First-principles data

When a lone Cu ad-atom on Pt(111) is calculated with r²SCAN+rVV10 (remark: the program warned about an electronic state), the nearest Pt neighbor distance at the minimum-energy binding site is 2.47 Å, the had at the global-minimum site (zero at the clean surface's outermost atom) is 1.82 Å, the q_Bader at the most stable adsorption site is 0.39 e, the absolute Hirshfeld spin moment of the adatom at its most stable site is 0.00 μ_B and the hcp−fcc hollow-site energy difference is 0.074 eV.